Simulation summary

ordered GaP0.8Sb0.2 (010) (Cm, no. 8), 5.9 Å film by HSE06 → electron affinity 4.72 eV
W-Ru compound WRu5 (P-62m, no. 189), (10-10) face, 16.3 Å film by r²SCAN → work function 4.45 eV
YNi2SiP (100) (I4mm, no. 107), 3.9 Å film by r²SCAN → calculated band gap 0.00 eV
Ta-Pt-Al compound TaPtAl (F-43m, no. 216), (110) face, 14.9 Å film by rMS-RPBEl → work function 4.14 eV